Simulation summary

Ba2InGe3 (space group No. 8) was studied in r²SCAN, where its Ba 5p orbital occupancy per atom equals 5.9, its band center ε_5p − EF of occupied Ba states equals -13.85 eV, its In 5s orbital occupancy per atom equals 1.3, its band center ε_5s − EF of occupied In states equals -5.72 eV, its In 5p orbital occupancy per atom equals 2.4 and its band center ε_5p − EF of occupied In states equals -2.69 eV.
Within r²SCAN shifted to the HSE06 gap, Mg2Zn2As3 (space group C2/m) is found to have a calculated absorption onset relative to the band gap of 0.30 eV, a lowest photon energy with direct absorption coefficient α_dir ≥ 10 μm⁻¹ of 1.98 eV, an α_dir(589 nm) of 12 per μm and an ideal PCE at 0.5 μm absorber thickness (direct transitions only) of 13.1 %.
Within r²SCAN+rVV10, alpha-BiBr (space group No. 12) is found to have a m*_DOS (electrons) of 0.32 m_0, an effective DOS Nc (T = 300 K) of 4.6e+18 per cm³, a splitting between the lowest and second-lowest conduction bands of 0.01 eV, a hole mass of 0.62 m_0, a density-of-states mass md* for holes of 0.68 m_0 and an effective density of states in the valence band at 300 K of 1.4e+19 per cm³.
Ba2Pt3ZnSi4 (space group No. 115) was studied in r²SCAN, where its density of states at the Fermi level equals 0.44 per eV per atom.
Within r²SCAN, CaMg14Zr (space group No. 123) is found to have a Zr 4d orbital occupancy per atom of 4.0 and a band center ε_4d − EF of occupied Zr states of -1.11 eV.
Sc5MgZr2 (space group No. 2) was studied in r²SCAN, where its dNN(Sc–Zr) equals 2.94 angstrom, its dNN(Sc–Mg) equals 3.05 angstrom and its nearest-neighbour spacing d(Sc–Sc) equals 3.05 angstrom.
Within r²SCAN, marcasite CoS2 is found to have an ε2 at 0.5 eV excluding the intraband (Drude) term of 22, an ε2 at 0.75 eV excluding the intraband (Drude) term of 16, an ε2 at 1 eV excluding the intraband (Drude) term of 8.8, an ε2 at 1.25 eV excluding the intraband (Drude) term of 4.6, an ε2 at 1.5 eV excluding the intraband (Drude) term of 3.5 and an ε2 at 2 eV excluding the intraband (Drude) term of 7.3.
NbWMo (space group No. 107) was studied in r²SCAN, where its worst-axis ρ0λ equals 11.6 ×10⁻¹⁶ Ω m².
Within r²SCAN+rVV10, C14H16N2O6Zn (space group P-1) is found to have a stiffness matrix element C45 of -6.1 GPa, a stiffness matrix element C46 of -4.3 GPa and a stiffness matrix element C56 of 6.7 GPa.
Y5AsTe5 (space group No. 12) was studied in r²SCAN+rVV10, where its stiffness matrix element C44 equals 23.2 GPa, its stiffness matrix element C55 equals 47.2 GPa, its stiffness matrix element C66 equals 23.4 GPa, its stiffness matrix element C15 equals -18.5 GPa, its stiffness matrix element C25 equals 1.1 GPa and its stiffness matrix element C35 equals 15.4 GPa.
C10H12S4 (space group No. 2) was studied in r²SCAN+rVV10, where its B/G equals 1.73, its longitudinal elastic wave velocity (vl) equals 3.84 km/s, its sound velocity vT (shear mode) equals 2.19 km/s, its vm equals 2.44 km/s, its Debye temp. equals 332 K and its κ_min equals 0.96 W/m·K.
Within HSE06, NaFeAs2O7 (space group No. 5) is found to have a calculated energy band gap of 4.20 eV.
Within r²SCAN+rVV10 shifted to the HSE06 gap, Gd6FeCl10 (space group No. 2) is found to have a refractive index at 589 nm for light polarized at 11° to b of 2.20, a principal refractive index at 589 nm (30° from a) of 2.45 and a 589 nm refractive index for polarization 16° off the c-axis of 2.82.
Sc5TeSe5 (space group C2/m) was studied in r²SCAN, where its ħω_p (intraband, unscreened) equals 3.48 eV, its minimum unscreened plasma energy over polarizations equals 2.88 eV, its first (lowest) plasmon energy equals 18.04 eV, its fraction of incident sunlight absorbed by an opaque specimen equals 62 %, its daylight transmission at 10 nm thickness equals 79 % and its width of the hyperbolic frequency range equals 0.00 eV.
Within r²SCAN, La4Cu2N (space group No. 12) is found to have a G of 18.9 GPa, a Young's modulus of elasticity of 50.6 GPa, a Poisson ratio of 0.34, a ρ of 6.62 g cm⁻³, a hydrostatic bulk modulus of 51.9 GPa and a universal anisotropy of 0.42.
Within r²SCAN+rVV10, PbInSnBr5 (space group No. 15) is found to have a dNN(Sn–Br) of 2.73 angstrom, a dNN(Pb–Br) of 3.00 angstrom and a dNN(In–Br) of 3.07 angstrom.
Within r²SCAN, BaMg2Zn2Sn2 (space group R-3m) is found to have a stiffness matrix element C11 of 74.5 GPa, a stiffness matrix element C12 of 32.6 GPa, a stiffness matrix element C13 of 21.9 GPa, a stiffness matrix element C33 of 79.8 GPa, a stiffness matrix element C44 of 31.8 GPa and a stiffness matrix element C14 of 14.0 GPa.
Ba2PdS3 (space group Immm) was studied in r²SCAN+rVV10, where its real part ε1 of the complex permittivity for 633 nm light equals 5.7 and its imaginary part of the dielectric function at 633 nm equals 1.7.
Zr6Ga3C2N (space group No. 12) was studied in r²SCAN (remark: metallic, and in good metals electrons carry most of the heat), where its B/G equals 1.59, its longitudinal elastic wave velocity (vl) equals 6.21 km/s, its sound velocity vT (shear mode) equals 3.63 km/s, its vm equals 4.03 km/s, its Debye temp. equals 470 K and its κ_min equals 1.2 W/m·K.
KVO2(HPO4) (space group Pbca) was studied in r²SCAN shifted to the HSE06 gap, where its lowest photon energy with direct absorption coefficient α_dir ≥ 1 μm⁻¹ equals 3.91 eV, its calculated absorption onset relative to the band gap equals 0.08 eV, its lowest photon energy with direct absorption coefficient α_dir ≥ 10 μm⁻¹ equals 4.21 eV, its α_dir(589 nm) equals 0.00 per μm and its ideal PCE at 0.5 μm absorber thickness (direct transitions only) equals 0.1 %.
LiSr2BiO (space group No. 123) was studied in r²SCAN shifted to the HSE06 gap, where its n∞ equals 2.88, its ε_inf equals 8.31, its 589 nm refractive index equals 3.20, its birefringence Δn at long wavelengths equals 0.256, its birefringence Δn at 589 nm equals 0.307 and its lowest photon energy with direct absorption coefficient α_dir ≥ 1 μm⁻¹ equals 0.69 eV.
SrPt4Si12 (space group No. 204) was studied in r²SCAN, where its intensity reflection coefficient at 450 nm equals 43 %, its intensity reflection coefficient at 550 nm equals 41 %, its intensity reflection coefficient at 633 nm equals 50 % and its intensity reflection coefficient at 650 nm equals 53 %.
The 193Ir Mössbauer spectrum of Y3Mg3IrCuAu (space group P-6) was studied in r²SCAN, where its Ir isomer shift δ (vs. Ir metal) equals 2.15 mm/s.
Sc8Si3Te4Se (space group No. 166) was studied in r²SCAN, where its volume-normalised absorption cross-section of a small spherical particle in water over 400–700 nm equals 15 μm²/μm³ and its volume-normalised absorption cross-section of a small spherical particle in water over 700–1350 nm equals 5.3 μm²/μm³.